{"compound": "Pt2TeS6", "space_group": "P-31m, no. 162", "method": "r2SCAN+rVV10", "electronic density of states N(EF) with SO coupling [per eV per atom]": 0.06}
{"compound": "HgAg2GeSe4", "space_group": "I-42m, no. 121", "method": "r2SCAN+rVV10", "electronic density of states N(EF) with SO coupling [per eV per atom]": 0.00}
{"compound": "GeSb", "space_group": "P-3m1, no. 164", "method": "r2SCAN+rVV10", "electronic density of states N(EF) with SO coupling [per eV per atom]": 0.13}
{"compound": "PtTlSe", "space_group": "C2/m, no. 12", "method": "r2SCAN+rVV10", "electronic density of states N(EF) with SO coupling [per eV per atom]": 0.17}
{"compound": "Ti5Te4", "space_group": "I4/m, no. 87", "method": "DFT (r2SCAN)", "electronic density of states N(EF) with SO coupling [per eV per atom]": 0.52}
{"compound": "PtRhCa6", "space_group": "Amm2, no. 38", "method": "r2SCAN+rVV10", "electronic density of states N(EF) with SO coupling [per eV per atom]": 0.56, "cohesive energy including spin-orbit coupling [eV per atom]": 3.48}
{"compound": "UNa8O6", "space_group": "R-3, no. 148", "method": "r2SCAN+rVV10", "electronic density of states N(EF) with SO coupling [per eV per atom]": 0.18}
{"compound": "ZnIrSr6", "space_group": "C2/m, no. 12", "method": "r2SCAN+rVV10", "electronic density of states N(EF) with SO coupling [per eV per atom]": 0.72}
{"compound": "double perovskite ReFeCa2O6", "method": "DFT (r2SCAN)", "electronic density of states N(EF) with SO coupling [per eV per atom]": 0.35}
{"compound": "C15 Ir2Yb", "method": "DFT (r2SCAN)", "electronic density of states N(EF) with SO coupling [per eV per atom]": 2.89}
{"compound": "AgMo6Te6", "space_group": "C2/m", "method": "r2SCAN+rVV10", "electronic density of states N(EF) with SO coupling [per eV per atom]": 0.29}
{"compound": "AuSrBa", "space_group": "C2/m, no. 12", "method": "r2SCAN+rVV10", "electronic density of states N(EF) with SO coupling [per eV per atom]": 0.88}
{"compound": "Sn2SrP2", "space_group": "R-3m, no. 166", "method": "r2SCAN+rVV10", "electronic density of states N(EF) with SO coupling [per eV per atom]": 0.03}
{"compound": "AlGaAu2Y", "space_group": "P4/nmm, no. 129", "method": "DFT (r2SCAN)", "electronic density of states N(EF) with SO coupling [per eV per atom]": 0.41}
{"compound": "LaIBr", "space_group": "Cmcm, no. 63", "method": "r2SCAN+rVV10", "electronic density of states N(EF) with SO coupling [per eV per atom]": 0.33}
{"compound": "Au8Sr3Ge3", "space_group": "Pnnm, no. 58", "method": "DFT (r2SCAN)", "electronic density of states N(EF) with SO coupling [per eV per atom]": 0.30}